Simulation summary

Si(111), with one H on each top Si atom, etch step (*Si)3SiH + Cl2(g) → (*Si)2SiHCl + *SiCl (Cl2 breaking the Si-Si back bond), 1.15 nm² cell | r2SCAN+rVV10 (remark: not checked against measurements) | E_ads of the reactant prior to reaction (more negative = stronger binding) -0.23 eV | reaction energy from the separated reactants to the product, at the best site found -0.74 eV
amorphous SiO2 surface bearing 4.1 OH per square nanometre, etch step (*O)SiF3 + H2O(g) → *OH + SiF3(OH)(g) (H2O breaking the last Si-O back bond; once the site has reacted with 1 HF), at a site where one Si atom starts bonded to F at 1.56, F at 1.57, F at 1.57, O at 1.59 Å, 1.45 nm² cell | ωB97M-V//r2SCAN+rVV10 with a CCSD(T) cluster correction (remark: not checked against measurements; one patch of a glass that a learned potential made; one site of one small amorphous model; the surface is metastable, as it has a lower form) | E_ads of the reactant prior to reaction (more negative = stronger binding) -0.74 eV | ΔE (separated reactants → separated products) 0.37 eV | ΔE from separated reactants to adsorbed products, prior to desorption -0.54 eV | E_des(product) 0.91 eV